Crystal; System; Method; Nearest-neighbour distance from the molecule's S to surface Cu [Å]; net charge of the adsorbed molecule by Bader charge analysis [e]
clean Cu(111); CF3C2H4SH adsorbed, 0.88 nm² cell; r2SCAN+rVV10; 2.34; 0.04